Calculated properties

| Compound | Symmetry | Case | Functional | Remark | Result | experiment |
|---|---|---|---|---|---|---|
| Ge1 O6 Si1 W1 | P2 | under biaxial strain of +0.8% in the (010) plane | rev-vdW-DF2 | - | longest distance from Si to its first shell of neighbours 1.680 Å; strain normal to the (010) plane -1.014 % | - |
| diamond-cubic Ge | Fd-3m | - | PET-OMAD-S (machine-learned potential) | - | bulk modulus 64 GPa | bulk modulus = 75.2 GPa (single crystal, 298 K, from single-crystal stiffnesses) |
| Ba2 O6 Sn1 Ti1 | Amm2 | under biaxial strain of -0.5% in the (001) plane | PBEsol | - | longest distance from Ti to its first shell of neighbours 1.942 Å; strain normal to the (001) plane 0.311 % | - |
| BaTiO3 | Pm | - | PBEsol | - | lattice constant b 3.967 Å; density 6.044 g/cm³; β of the conventional cell 90.02 ° | BaTiO3 (P4mm): density = 5.9 g/cm³ |
| N2 V1 W1 | R-3m | - | PET-OMat-S (machine-learned potential) | - | formation energy -0.48 eV/atom | - |
| Al3 N8 V3 | P-6 | uniaxial [1-100] strain of -0.8% | PBEsol | - | volume 12.4 Å³/atom | - |
| zinc blende AlP | - | (111) biaxial strain, ε_∥ = +1.6%, ε_⊥ = 0 | GFN1-xTB (tight binding) | - | energy relative to the unstrained cell 5.378 meV/atom; mean in-plane stress, positive in tension 2.448 GPa | - |
| Fe5 Mn1 Ni6 | P4/mmm | under biaxial strain of -1% in the (001) plane | MACE-MPA-0 (machine-learned potential) | - | volume 11.3 Å³/atom | - |
| ordered InP0.5As0.5 | F-43m | - | revPBE | doubtful: it includes the strain energy of another functional's geometry | energy relative to the R3m order 0.193 meV/atom | - |
| ordered Sn0.5Ge0.5 | C2/m | under biaxial strain of +4.5% in the (010) plane | PBEsol | doubtful | mean Fermi velocity 9.355 10⁵ m/s | - |
| ZrW4C5 | P-6m2 | - | PBE | doubtful: it includes the strain energy of another functional's geometry | formation energy -0.17 eV/atom | - |
| B1-MoN | - | - | PBE | - | density of states within about 0.2 eV of the Fermi level 0.878 states/eV per atom; mean Fermi velocity 5.800 10⁵ m/s; energy relative to the P63mc structure 407.0 meV/atom | - |